Computed values

* coincidence interface of Ru(0001) with TiN(001), 16:11 coincidence cell, rotation angle 4.3°, TiN strained by 3.1% and -0.2%: GGA-PBEsol (remark: not checked against measurements; an idealized interface; its electronic or magnetic state is unsure) work of cleaving inside the Ru, leaving its interfacial layer attached 5.50 J/m²